When the bismuth gallium oxide Bi₂Ga₄O₉ (#18) (temperature: 900, bands: hse06, carriers: electrons, doping: 19) is calculated with phonons at Γ and the response to a field (r2SCAN), the static permittivity, as AMSET was given it is 16.1 and the polar phonon's effective energy is 52 meV.
We ran phonons at Γ and the response to a field (r2SCAN+rVV10) on Sb₂TeSe₂ (#12) and found that its static permittivity, as AMSET was given it is 67.2 and its polar phonon's effective energy is 17 meV.
We ran phonons at Γ and the response to a field (r2SCAN+rVV10) on ordered MoTe₁.₅Se₀.₅ (#156) and found that its static permittivity, as AMSET was given it is 16.1 and its polar phonon's effective energy is 30 meV.
We ran phonons at Γ and the response to a field (r2SCAN+rVV10) on chalcopyrite copper gallium disulfide and found that its static permittivity, as AMSET was given it is 9.6 and its polar phonon's effective energy is 41 meV.
When ScSbS3 (Pnma) (temperature: 900, bands: hse06, carriers: holes, doping: 19) is calculated with phonons at Γ and the response to a field (r2SCAN+rVV10), the static permittivity, as AMSET was given it is 25.2 and the polar phonon's effective energy is 29 meV.
When the barium lanthanum copper sulfide BaLaCuS₃ (#62) is calculated with phonons at Γ and the response to a field (r2SCAN), the static permittivity, as AMSET was given it is 16.1 and the polar phonon's effective energy is 31 meV.
When magnesium indium telluride (#82) is calculated with phonons at Γ and the response to a field (r2SCAN+rVV10), the static permittivity, as AMSET was given it is 10.3 and the polar phonon's effective energy is 21 meV.
We ran phonons at Γ and the response to a field (r2SCAN) on ilmenite zinc metastannate and found that its static permittivity, as AMSET was given it is 13.8 and its polar phonon's effective energy is 64 meV.
We ran phonons at Γ and the response to a field (r2SCAN+rVV10) on Be4Te3Se (P-4m2) (temperature: 300, carriers: electrons, doping: 19) and found that its static permittivity, as AMSET was given it is 8.1 and its polar phonon's effective energy is 61 meV.
We ran phonons at Γ and the response to a field (r2SCAN+rVV10) on Ga₂Cu₂Te₃Se (#5) and found that its static permittivity, as AMSET was given it is 13.1 and its polar phonon's effective energy is 26 meV.
We ran phonons at Γ and the response to a field (r2SCAN) on InBaGeH (#156) and found that its static permittivity, as AMSET was given it is 22.9 and its polar phonon's effective energy is 28 meV.
We ran phonons at Γ and the response to a field (r2SCAN+rVV10) on GaInCuAgTe₄ (#82) and found that its static permittivity, as AMSET was given it is 13.0 and its polar phonon's effective energy is 21 meV.
We ran phonons at Γ and the response to a field (r2SCAN+rVV10) on the indium sulfide In₄S₃ (#58) and found that its static permittivity, as AMSET was given it is 24.9 and its polar phonon's effective energy is 21 meV.
When the silver zinc gallium sulfide AgZnGaS₃ (#9) (temperature: 300, bands: hse06, carriers: holes, doping: 19) is calculated with phonons at Γ and the response to a field (r2SCAN), the static permittivity, as AMSET was given it is 9.1 and the polar phonon's effective energy is 37 meV.
When BiSb₃Se₆ (#11) is calculated with phonons at Γ and the response to a field (r2SCAN+rVV10), the static permittivity, as AMSET was given it is 78.9 and the polar phonon's effective energy is 15 meV.
We ran phonons at Γ and the response to a field (r2SCAN) on the magnesium cadmium zinc oxide Mg₁₄CdZnO₁₆ (#123) and found that its static permittivity, as AMSET was given it is 11.7 and its polar phonon's effective energy is 81 meV.
When In2Te2Se (Cc) is calculated with phonons at Γ and the response to a field (r2SCAN+rVV10), the static permittivity, as AMSET was given it is 12.4 and the polar phonon's effective energy is 15 meV.
We ran phonons at Γ and the response to a field (r2SCAN+rVV10) on InAsSe (#62) and found that its static permittivity, as AMSET was given it is 12.6 and its polar phonon's effective energy is 22 meV.
We ran phonons at Γ and the response to a field (r2SCAN) on ordered Mg₀.₈Cd₀.₂Se (#156) and found that its static permittivity, as AMSET was given it is 7.3 and its polar phonon's effective energy is 37 meV.
We ran phonons at Γ and the response to a field (r2SCAN+rVV10) on the magnesium gallium tin nitride MgGa₂SnN₄ (#7) (temperature: 900, bands: hse06, carriers: electrons, doping: 19) and found that its static permittivity, as AMSET was given it is 9.8 and its polar phonon's effective energy is 86 meV.
When CdZn3O4 (P-43m) is calculated with phonons at Γ and the response to a field (r2SCAN+rVV10), the static permittivity, as AMSET was given it is 10.1 and the polar phonon's effective energy is 64 meV.
When the zinc beryllium sulfide Zn₃BeS₄ (#160) is calculated with phonons at Γ and the response to a field (r2SCAN+rVV10), the static permittivity, as AMSET was given it is 8.2 and the polar phonon's effective energy is 48 meV.
When the magnesium indium selenide Mg₃In₂Se₆ (#146) is calculated with phonons at Γ and the response to a field (r2SCAN+rVV10), the static permittivity, as AMSET was given it is 8.5 and the polar phonon's effective energy is 27 meV.
We ran phonons at Γ and the response to a field (r2SCAN) on the barium magnesium sulfide BaMg₂S₃ (#71) and found that its static permittivity, as AMSET was given it is 14.4 and its polar phonon's effective energy is 33 meV.